Compound, Case, Theory, Remark, Result
amorphous SiO2 with 4.1 OH/nm², "reaction O-H* + HfCp(NMe2)3 → O-Hf(C5H5)(NMe2)2* + HNMe2 (HfCp(NMe2)3 = (cyclopentadienyl)tris(dimethylamido)hafnium) at a full inhibitor layer of pivalic acid (bound by tBuCOOH + OH* → C5H9O2* + H2O; 2.8 per nm²), less one molecule per cell,, cell footprint 1.45 nm²", r2SCAN+rVV10, an unconfirmed saddle; one patch of a glass that a learned potential made; the slab has a lower form, QTAIM charge of the reacting O atom at the transition state -1.59 e; QTAIM charge of the reacting H atom at the transition state 0.50 e; QTAIM charge of the reacting Hf atom at the transition state 2.35 e; QTAIM charge of the reacting N atom at the transition state -1.20 e
amorphous Al2O3 with 7.2 OH per nm², "reaction O-H* + MoCl5 → O-MoCl4* + HCl at a full inhibitor layer of bis(dimethylamino)dimethylsilane (bound by SiMe2(NMe2)2 + H* → SiC4H12N* + C2H7N; 1.8 per nm²), less one molecule per cell,, 1.11 nm² cell", r2SCAN+rVV10, one patch of a glass that a learned potential made; the slab has a lower form, QTAIM charge of the reacting O atom at the transition state -1.21 e; QTAIM charge of the reacting H atom at the transition state 0.51 e; QTAIM charge of the reacting Mo atom at the transition state 2.21 e; QTAIM charge of the reacting Cl atom at the transition state -0.57 e
bare a-HfO2 slab, "etch step *HfBr + HBr(g) → *HfBr-Br + H (on 1 O) (HBr splitting its H-Br bond; once the site has reacted with 1 HBr), simulation cell with a 1.19 nm² cross-section parallel to the surface", r2SCAN+rVV10, one patch of a glass that a learned potential made, Bader atomic charge of the reacting oxygen atom in the transition-state structure -1.37 e; Bader atomic charge of the reacting hafnium atom in the transition-state structure 2.61 e; Bader atomic charge of the reacting bromine atom in the transition-state structure -0.62 e; Bader atomic charge of the reacting hydrogen atom in the transition-state structure 0.55 e